DFT results

formula	symmetry	case	measured	functional	remark	result
HfSn3S6Se2	C2/m, #12	neutral fluorine interstitial, 24-atom cell, from the pure elements	-	HSE06	doubtful: it includes the strain energy of another functional's geometry	E_f -1.89 eV
Sc5CSe4	I4/m, #87	neutral native scandium interstitial, 30-atom cell, from the pure elements	-	PET-MAD-S 1.6 (machine-learned potential)	-	E_f 3.81 eV
Mg2SiO4	Fd-3m	Lu substituting for Mg, 1 in 8	undoped Mg2SiO4 (forsterite, olivine, Pnma): band gap 8.8 eV (approximate)	TASK	-	calculated maximum gap around the Fermi energy 4.363 eV; calculated energy gap between occupied and unoccupied states 1.280 eV
(100)-oriented La2Ru2Al surface	Immm, #71	4.0 Å film	-	rev-vdW-DF2	-	vacuum work function 2.92 eV